DFT results

ordered MgTe0.8S0.2 in #82, temperature: 600, bands: hse06, doping: 20 by Boltzmann transport at a constant relaxation time (r²SCAN's bands fitted to HSE06's, with spin-orbit coupling) => Seebeck coefficient at 600 K and a hole concentration of 10²⁰ cm⁻³ in the constant relaxation time approximation 301 μV K⁻¹, hole conductivity effective mass m*_c (p = 10²⁰ cm⁻³, T = 600 K) 1.87 m₀, p-type Fermi surface complexity factor N_v*K* at 10²⁰ cm⁻³ and 600 K 1.4, peak thermoelectric power factor (PF) for holes at 600 K with a constant relaxation time of 10 fs 21.4 μW/(cm K²), (S²σ)_max for hole doping along the highest-PF axis (CRTA, τ = 10 fs, T = 600 K) 22.1 μW/(cm K²), p-type power factor anisotropy at 600 K (best-axis peak over worst-axis value at the same doping) 1.1
cinnabar (mercury sulfide), temperature: 600, bands: hse06, doping: 20 by Boltzmann transport at a constant relaxation time (r²SCAN's bands fitted to HSE06's, with spin-orbit coupling) => Seebeck coefficient at 600 K and a hole concentration of 10²⁰ cm⁻³ in the constant relaxation time approximation 312 μV K⁻¹, hole conductivity effective mass m*_c (p = 10²⁰ cm⁻³, T = 600 K) 1.53 m₀, p-type Fermi surface complexity factor N_v*K* at 10²⁰ cm⁻³ and 600 K 2.2, peak thermoelectric power factor (PF) for holes at 600 K with a constant relaxation time of 10 fs 30.1 μW/(cm K²), (S²σ)_max for hole doping along the highest-PF axis (CRTA, τ = 10 fs, T = 600 K) 38.2 μW/(cm K²), p-type power factor anisotropy at 600 K (best-axis peak over worst-axis value at the same doping) 2.8